First-principles data

bond-switch-generated a-SiO<sub>2</sub> of normal density, reaction Si-O + HF → Si-F + H-O of one molecule with one Si-O bond, state: pre-reaction complex, site: one bond selected for low TS energy, length: 1.64 Å, attacked Si neighbours: 4 O, leaving O neighbours: 2 Si, bond angle at leaving O: 129°
functional: r²SCAN+rVV10
remark: the glass is a bond-switching model
distance from the attacked Si to the leaving O: 1.64 Å
distance from the attacked Si to the molecule's F: 4.37 Å
distance from the molecule's F to the transferred H: 0.95 Å
distance from the leaving O to the transferred H: 3.46 Å

Si<sub>22</sub>C<sub>22</sub>O<sub>33</sub>H<sub>66</sub> supercell representing low-k OSG (SiCOH) with one terminal methyl per Si, reaction Si-O + HCl → Si-Cl + H-O of one molecule with one Si-O bond, product structure for one 1.61 Å bond taken as typical, between an attacked Si with 3 O and 1 C nearest neighbours and a leaving O with 2 Si at 149° to the bond
functional: r²SCAN+rVV10
remark: the glass is a bond-switching model
distance from the attacked Si to the leaving O: 3.37 Å
distance from the attacked Si to the molecule's Cl: 2.05 Å
distance from the molecule's Cl to the transferred H: 3.20 Å
distance from the leaving O to the transferred H: 0.97 Å

amorphous SiO2 with one OH group to six Si (modelled as Si36O75H6), reaction Si-O + HF → Si-F + H-O of one molecule with one Si-O bond, at one 1.61 Å bond picked as typical, with the attacked Si bonded to 4 O, and the leaving O to 2 Si at an angle of 156° to the bond, at the transition state
functional: r²SCAN+rVV10
remark: the glass is a bond-switching model; the attacked bond doesn't fully break
distance from the attacked Si to the leaving O: 1.79 Å
distance from the attacked Si to the molecule's F: 1.94 Å
distance from the molecule's F to the transferred H: 1.41 Å
distance from the leaving O to the transferred H: 1.04 Å

amorphous Si<sub>2</sub>N<sub>2</sub>O network, reaction Si-O + H2O → Si-OH + H-O of one molecule with one Si-O bond, at one 1.67 Å bond picked for a low product, with the attacked Si bonded to 2 O and 2 N, and the leaving O to 2 Si at an angle of 89° to the bond, in the product
functional: r²SCAN+rVV10
remark: a learned potential made the glass; other bonds change too
distance from the attacked Si to the leaving O: 3.80 Å
distance from the attacked Si to the molecule's O: 1.67 Å
distance from the molecule's O to the transferred H: 3.71 Å
distance from the leaving O to the transferred H: 0.97 Å